Calculated properties

| Compound | Space group | System | Functional | Remark | Result |
|---|---|---|---|---|---|
| ordered Cd₀.₇₅Hg₀.₂₅S₀.₅Te₀.₅ | R3m | Bi substituting for Te (next to 1 Cd and 3 Hg), substituted fraction x = 1/8 | r²SCAN+D3(BJ) | doubtful: the moment doesn't fit the electron count, so bands are partly filled on this k-mesh | net spin moment of the cell 0.630 μB; largest spin moment on one atom 0.151 μB |
| geikielite (MgTiO3) | R-3 | Si substituting for Mg, 1 in 8 | LDA+U | - | net spin moment of the cell 2 μB; largest spin moment on one atom 0.359 μB |
| Mg2TiO4 | P4122 | V substituting for Mg (6-fold site), 1 in 8 | DFT-PBEsol | - | net spin moment of the cell 3 μB; largest spin moment on one atom 1.767 μB |
| alpha′-aluminum trihydride | - | neutral missing H atom (site 2 of 4), 72-atom simulation cell | PBEsol+D3(BJ) | - | net spin moment of the cell 1 μB; largest spin moment on one atom 0.079 μB |
| lithium hexafluorotitanate | P3̄1m | neutral missing F atom, 27-atom simulation cell | DFT-PBEsol | - | net spin moment of the cell 1 μB; largest spin moment on one atom 0.393 μB |
| ordered In₀.₅Ga₀.₅Se₀.₅Te₀.₅ | P6₃mc | Cd substituting for In, substituted fraction x = 1/8 | r²SCAN+rVV10 | doubtful: the moment doesn't fit the electron count, so bands are partly filled on this k-mesh | net spin moment of the cell 0.556 μB; largest spin moment on one atom 0.034 μB |
| SiO2 | Ibam | Bi substituting for Si (site 1 of 2), 1 in 12 | r²SCAN+D3(BJ)-ATM | - | net spin moment of the cell 1 μB; largest spin moment on one atom 0.257 μB |
| AgBiSe₃Sr | P2₁/m | Hf substituting for Bi, substituted fraction x = 1/4 | r²SCAN+rVV10 | doubtful: the moment doesn't fit the electron count, so bands are partly filled on this k-mesh | net spin moment of the cell 0.556 μB; largest spin moment on one atom 0.233 μB |
| ε-indium(II) selenide | - | Re substituting for Se (site 1 of 2), substituted fraction x = 1/16 | rVV10 | - | net spin moment of the cell 3 μB; largest spin moment on one atom 2.210 μB |
| NiAs-type titanium monosulphide | - | Co substituting for Ti, substituted fraction x = 1/18 | hybrid DFT (HSE06) | doubtful: the cells may be in different spin or electronic states, so their differences needn't come from the stated change | net spin moment of the cell 4.906 μB |
| InNbO4 | P2/c | Zn substituting for In, 1 in 4 | MS0 | - | net spin moment of the cell 1 μB; largest spin moment on one atom 0.138 μB |
| OSrTeZn | P2₁ | In substituting for Zn, substituted fraction x = 1/8 | DFT-PBEsol | doubtful: the moment doesn't fit the electron count, so bands are partly filled on this k-mesh | net spin moment of the cell 0.833 μB; largest spin moment on one atom 0.112 μB |
| B₄Mg₁₁MnN₁₂ | I4/mmm | mid pair | r²SCAN+rVV10 | - | net spin moment of the cell 10 μB; largest spin moment on one atom 3.967 μB; interaction energy of the pair (negative for attraction) 0.152 eV |
| CsLaIn2I6 | R3 | Cd substituting for In (site 1 of 2), 25% Cd | WC | - | net spin moment of the cell 1 μB; largest spin moment on one atom 0.356 μB |
| AgINi₂O₆ | R3 | neutral Ni on the Ag site, 40-atom simulation cell | DFT-PBEsol | doubtful | net spin moment of the cell 9.001 μB; largest spin moment on one atom 1.475 μB |
| ZnO2 | Pa-3 | B substituting for Zn, 1 in 8 | r²SCAN+rVV10 | - | net spin moment of the cell 1 μB; largest spin moment on one atom 0.331 μB |
| Mg2ZnSSe2 | Cmc21 | Cu substituting for Zn, 1 in 8 | r²SCAN+rVV10 | - | net spin moment of the cell 1 μB; largest spin moment on one atom 0.426 μB |
| perovskite-type cadmium metagermanate | - | Ga substituting for Ge, substituted fraction x = 1/8 | DFT (r2SCAN) | doubtful: the moment doesn't fit the electron count, so bands are partly filled on this k-mesh | net spin moment of the cell 0.628 μB; largest spin moment on one atom 0.035 μB |
| Ba₃O₇Sn₂ | P2/m | K substituting for Ba (8-fold site), substituted fraction x = 1/6 | DFT-PBEsol | doubtful: it relaxed to a cell whose proportions differ from the given one's by over 8% | net spin moment of the cell 1 μB; largest spin moment on one atom 0.206 μB |
| GaS | R-3m | Cr substituting for S, 7.14% Cr | optPBE-vdW | - | net spin moment of the cell 4.002 μB; largest spin moment on one atom 3.664 μB |
| NaSr2RuO6 | P21/c | neutral Ru-on-Na antisite, 40-atom cell | DFT (r2SCAN) | - | net spin moment of the cell 11 μB; largest spin moment on one atom 1.684 μB |
| calcium monoaluminate | P2₁/m | Hg substituting for Al (site 2 of 2), substituted fraction x = 1/16 | rev-vdW-DF2 | - | net spin moment of the cell 1 μB; largest spin moment on one atom 0.243 μB |
| ordered Ga₀.₈₇₅Al₀.₁₂₅Te₀.₃₇₅Se₀.₆₂₅ | P3m1 | Cl substituting for Se (site 2 of 5), substituted fraction x = 1/15 | r²SCAN+D3(BJ)-ATM | doubtful | net spin moment of the cell 0.250 μB; largest spin moment on one atom 0.024 μB |
| Bi₂MnTe₄ | P1̄ | Sn substituting for Bi (6-fold site), substituted fraction x = 1/8 | DFT-PBEsol | not the ground state | net spin moment of the cell 19 μB; largest spin moment on one atom 4.150 μB |
| Cl₂Co₃O₁₀Se₄ | C2/m | In substituting for Co (site 1 of 2), substituted fraction x = 1/6 | DFT-PBEsol | - | net spin moment of the cell 14 μB; largest spin moment on one atom 2.451 μB |
| Hf₃S₁₀TaV | P3m1 | neutral Hf interstitial, 45-atom simulation cell | DFT (LDA) | doubtful | net spin moment of the cell 3.225 μB |
| Co₃Fe₂Ge | P3̄m1 | neutral missing Co atom (next to 5 Fe and 3 Ge), 36-atom simulation cell | DFT-PBEsol | - | net spin moment of the cell 56.36 μB; largest spin moment on one atom 2.837 μB |
| FeMn₇ | Fm3̄m | neutral missing Mn atom (next to 12 Mn), 32-atom simulation cell | DFT (r2SCAN) | doubtful | net spin moment of the cell 114.5 μB |
| alpha-uranic oxide | P3̄m1 | Cl substituting for O (2-fold site), substituted fraction x = 1/27 | hybrid DFT (HSE06) | - | net spin moment of the cell 1 μB; largest spin moment on one atom 1.017 μB |
| AsP | - | Ge substituting for As in a sheet, Ge doping level: 12.5% | DFT (r2SCAN) | - | net spin moment of the cell 1 μB; largest spin moment on one atom 0.202 μB |
| zinc metavanadate | C2 | Mg substituting for vanadium, substituted fraction x = 1/8 | DFT (r2SCAN) | - | net spin moment of the cell 1.001 μB; largest spin moment on one atom 0.698 μB |
| Cs₂H₄Mg | I4/mmm | neutral missing H atom (6-fold site), 63-atom simulation cell | BEEF-vdW | - | net spin moment of the cell 0.999 μB; largest spin moment on one atom 0.021 μB |